DFT results

surface step Ru(acac)2(CO)2* → Ru(acac)2(CO)* + CO* on a slab of Ru(10-15) carrying 8.9 preadsorbed H atoms per nm², 1.69 nm² cell, acac: acetylacetonate | RPBE//rev-vdW-DF2 (remark: the reactant is unbound in this method, so this means little) | activation energy (E_a) relative to the adsorbed reactant state 0.03 eV